Simulation summary

According to MACE-MPA-0 (machine-learned potential), rhombohedral Au3SbSeTe3 [R3m, rhombohedral] has a formation energy of 0.00 eV per atom.
At the AM05 level, tetragonal CuInSb [P4/nmm, tetragonal] shows a formation energy of 0.05 eV per atom.
According to DFT-PBEsol, tetragonal WNi2Al3 [P4/mmm, tetragonal] has a formation energy of -0.42 eV per atom.
According to DFT (r2SCAN), tetragonal PdInSn [P42/mmc, tetragonal] has a formation energy of -0.44 eV per atom.
According to r2SCAN-L, cubic ordered LaSe0.75S0.25 [Pm-3m, cubic] has a formation energy of -2.20 eV per atom.
According to PET-MAD-S 1.6 (machine-learned potential), Ti4GaGe [P-6m2] has a formation energy of -0.55 eV per atom.
At the PET-MAD-S 1.6 (machine-learned potential) level, tetragonal SrAgSi [I-4m2, tetragonal] shows a formation energy of -0.39 eV per atom.
According to r2SCAN+SOC, Cs2CaCd2S4 [C2/m] (remark: doubtful: it includes the strain energy of another functional's geometry) has a formation energy of -1.41 eV per atom.
According to DFT-PBEsol, hexagonal AgYZn4 [P6/mmm, hexagonal] has a formation energy of -0.27 eV per atom.
At the DFT (r2SCAN) level, trigonal W2CrSe4Te2 [P3m1, trigonal] (remark: not the ground state; doubtful: it includes the strain energy of another functional's geometry) shows a formation energy of -0.39 eV per atom.
According to DFT (r2SCAN), tetragonal Sr2RuZnO6 [I4/m, tetragonal] has a formation energy of -2.07 eV per atom.
According to DFT (r2SCAN), tetragonal Mg2Y2ZnAu3 [I4mm, tetragonal] has a formation energy of -0.64 eV per atom.
At the DFT (r2SCAN) level, tetragonal NbAuAl2 [P4/mmm, tetragonal] shows a formation energy of -0.46 eV per atom.
At the PBEsol+D3 level, monoclinic ordered Zn0.75Cd0.25S0.25Te0.75 [Cm, monoclinic] shows a formation energy of -0.35 eV per atom.
At the DFT (r2SCAN) level, hexagonal WNi3 [P63/mmc, hexagonal] shows a formation energy of 0.01 eV per atom.
According to hybrid DFT (HSE06), ScAuS2 [P3m1] has a formation energy of -1.24 eV per atom.